We ran HISS on an As dangling bond (backed by one As, one Ga and one In) with added Br near the interface of Al2O3 on As-terminated In0.5Ga0.5As(001) (0.9 Å into the In0.5Ga0.5As from interface 1, the upper As-terminated (001) face of In0.5Ga0.5As against Al2O3) (remark: one site in one model; the carrier is trapped on other atoms nearby; the site was built around H, so may be tight; a lower structure may be missing; the passivant also bonds to other atoms; not checked against measurements) and found that its binding energy with respect to atomic Br (positive = exothermic binding), q = 0 → 0 is 2.11 eV and its energy cost of removing the bound Br as a free atom with the Fermi energy at the valence band edge E$_v$ of In$_{0.5}$Ga$_{0.5}$As is 2.11 eV.